Ir2Al8Ge in #12 / SCAN+rVV10 / mean density of states in a window of roughly ±0.4 eV centred on EF 0.246 states/eV per atom
SrCaMg4Al4N8 in #1 / HSE06 hybrid DFT / mass per unit volume 3.391 g/cm^3 / mean nearest-neighbour (NN) spacing 1.997 angstrom / a 5.982 angstrom / b 5.993 angstrom / c-axis length 6.569 angstrom / mean bond length at the Ca site for 6-fold coordination 2.685 angstrom
Hf4NiGe4 in #12 / r2SCAN meta-GGA / mean density of states in a window of roughly ±0.4 eV centred on EF 0.420 states/eV per atom
Nb2CoNi3 in #194 / SevenNet-l3i5 (machine-learned potential) (remark: without LO-TO splitting) / highest Γ-point phonon frequency 367 1/cm
SnSiO4 in Cmmm, (010) surface, 12.9 Å film / DFT-LDA (remark: doubtful: it includes the strain energy of another functional's geometry) / surface energy γ 1.5 J m-2
Cu2NiAsS4 in #121 / GGA-PBEsol / bulk modulus 87 GPa
IrBi2 in C2/m, (110) surface, 7.8 Å film / HSE06 hybrid DFT (remark: doubtful: it includes the strain energy of another functional's geometry) / surface energy γ 0.9 J m-2
Mo4N3 in #44 / r2SCAN+D3(BJ) (remark: doubtful: it includes the strain energy of another functional's geometry) / formation energy -0.5 eV/atom
ScFe2SiC in #63 / rev-vdW-DF2 (remark: doubtful: it includes the strain energy of another functional's geometry) / formation energy -0.6 eV/atom
MnVSe3 in Pm, neutral Mn vacancy, 30-atom cell / rVV10 (remark: doubtful) / largest local magnetic moment (spin contribution) 3.076 Bohr magnetons
Ga4AlAs5 in #8, (010) surface plane, thickness t = 4.0 Å / r2SCAN+D3(BJ) / ionization energy 5.6 eV
In2Ga3As4Sb in #119, (100) surface plane, thickness t = 4.2 Å / r2SCAN meta-GGA / ionization energy 4.7 eV